{"compound": "In₃Ga₃Sb₂As₄", "space_group": "Cm", "method": "HSE06", "directionally averaged hole effective mass (harmonic mean) [m_e]": 0.074}
{"compound": "scheelite lutetium niobate", "method": "PBEsol", "directionally averaged hole effective mass (harmonic mean) [m_e]": 1.920}
{"compound": "Ba2PI", "space_group": "P-3m1", "method": "r2SCAN", "directionally averaged hole effective mass (harmonic mean) [m_e]": 1.951}
{"compound": "CsTlIn2Br4", "space_group": "P2/m", "method": "PBEsol", "remark": "doubtful", "directionally averaged hole effective mass (harmonic mean) [m_e]": 1.028}
{"compound": "CuAlW₂O₈", "space_group": "C2/c", "method": "LDA+U", "remark": "doubtful", "directionally averaged hole effective mass (harmonic mean) [m_e]": 2.773}
{"compound": "YAlWO6", "space_group": "P312", "method": "r2SCAN", "directionally averaged hole effective mass (harmonic mean) [m_e]": 1.815}
{"compound": "Sr2ScNbO6", "space_group": "Fm-3m", "method": "N12", "remark": "doubtful", "directionally averaged hole effective mass (harmonic mean) [m_e]": 1.350}
{"compound": "Mg₂Hg₃Te₅", "space_group": "I-4m2", "method": "LDA", "directionally averaged hole effective mass (harmonic mean) [m_e]": 0.114}
{"compound": "In₆P₃As₂Sb", "space_group": "Pmm2", "method": "r2SCAN", "remark": "doubtful: the gap is so narrow that the bands may be inverted", "directionally averaged hole effective mass (harmonic mean) [m_e]": 0.071}
{"compound": "Ag₄I₃Cl", "space_group": "Pm-3m", "method": "r2SCAN", "directionally averaged hole effective mass (harmonic mean) [m_e]": 0.418, "highest Γ-point phonon frequency of the simulation cell [cm-1]": 116.1}
{"compound": "Ba₄H₄At₃Cl", "space_group": "I4mm", "method": "r2SCAN", "directionally averaged hole effective mass (harmonic mean) [m_e]": 0.731, "highest Γ-point phonon frequency of the simulation cell [cm-1]": 919.2, "energy relative to the composition-weighted average of BaHAt and BaHCl in their P4/nmm forms [meV atom⁻¹]": 24.14}
{"compound": "BaGeF₄", "space_group": "P4/mmm", "method": "r2SCAN", "directionally averaged hole effective mass (harmonic mean) [m_e]": 2.208}